[GGA-PBEsol] BaPbO3 in Imma: computed direct band gap = 0.314 eV